r2SCAN meta-GGA gives Cu2MgSiSe2S2 [Fmm2] a heat of formation of -0.74 eV/atom.
r2SCAN meta-GGA gives Ce2Ac2O7 [Fd-3m] a heat of formation of -3.69 eV/atom.
r2SCAN meta-GGA predicts that huntite-type GAB has a heat of formation of -3.07 eV/atom.
r2SCAN meta-GGA predicts that GaO [Immm] has a heat of formation of -1.70 eV/atom.
r²SCAN+rVV10 predicts that Al2Si4O10(O2) [P-1] has a heat of formation of -2.90 eV/atom.
r2SCAN meta-GGA predicts that Ga2(SeO4)3 (gallium selenate) [R-3] has a heat of formation of -1.04 eV/atom. As measured, Ga2(SeO4)3 (phase not stated) has a formation enthalpy of -472.8 kcal/mol (298 K).
r²SCAN+rVV10 predicts that CeBiOS2 [P4/nmm] has a heat of formation of -1.95 eV/atom.
r2SCAN meta-GGA gives LaAg3Al2 [P6/mmm] a heat of formation of -0.27 eV/atom.
r2SCAN meta-GGA predicts that Ag2BiO3 [Pnn2] has a heat of formation of -0.64 eV/atom.
r2SCAN meta-GGA predicts that PuOF [P4/nmm] has a heat of formation of -3.83 eV/atom.
r²SCAN+U gives Sr2FeTeO6 [P-1] a heat of formation of -2.29 eV/atom.
r²SCAN+rVV10 gives Er2MgSe4 [Fd-3m] a heat of formation of -1.98 eV/atom.
r²SCAN+U+rVV10 gives AgCoF6 [P-1] a heat of formation of -1.62 eV/atom.
r²SCAN+rVV10 predicts that orthorhombic silicon diphosphide [Pnma] has a heat of formation of -0.15 eV/atom.
r²SCAN+U+rVV10 gives TiCl3 (titanium(III) chloride) [C2/c] a heat of formation of -1.90 eV/atom. As measured, TiCl3 (phase not stated) has a formation enthalpy of -165 kcal/mol, or -1.789 eV/atom (298 K).
r²SCAN+rVV10 predicts that ordered Ba0.75Sr0.25S [Cmmm] has a heat of formation of -2.44 eV/atom.
r2SCAN meta-GGA gives Ge(PO4)F [Pnma] a heat of formation of -2.22 eV/atom.
r2SCAN meta-GGA predicts that A15 trimolybdenum silicide [Pm-3n] has a heat of formation of -0.33 eV/atom. Measurements on it find a formation enthalpy of -117 kJ/mol (298 K).
r2SCAN meta-GGA predicts that MgSnN2 [I-42d] has a heat of formation of -0.48 eV/atom.
r2SCAN meta-GGA gives Pd5Se8 [F-43m] a heat of formation of -0.30 eV/atom.
r²SCAN+U predicts that Ba2CrMoO6 [I4/mmm] has a heat of formation of -2.70 eV/atom.
r2SCAN meta-GGA gives NaEuS2 [R-3m] a heat of formation of -1.80 eV/atom.
r²SCAN+rVV10 gives Ca2CdAs2 [Cmc21] a heat of formation of -1.12 eV/atom.
r²SCAN+U predicts that TiVF6 [Fm-3m] has a heat of formation of -3.44 eV/atom.